formula	space group	case	functional	calculated VBM–CBM gap [eV]
Al31BSb16P16	C2	-	HSEsol	1.66
Sr2Cu2In	Immm	-	r2SCAN+rVV10	0.00
LiAgGa2S4	I-4	-	DD-r2SCANH with spin-orbit coupling	3.83
MgIr2P2	P3221	-	HSE	0.34
Fe5Ni3	P4/mmm	-	r²SCAN	0.00
Mg4Sb2O9	P-3c1	-	DD-r2SCANH with spin-orbit coupling	6.59
V8C6Br	Immm	spin-unpolarized	r²SCAN	0.00
SrCd2Cl6	Pbcn	-	r²SCAN	3.77